Computed values

With r2SCAN meta-GGA, we obtain for N on O's site next to a vacancy of O in InGaZnO4 [P2/m] (Ga and Zn ordered in rows, charge +1, on the O site with 2 Ga at 1.88 to 2.15 Å and 2 Zn at 1.97 Å, atom: N with 2 Ga at 1.85 to 1.90 Å and 2 Zn at 2.00 to 2.01 Å, part of the defect) a ground-state Bader charge of N of -1.54 e.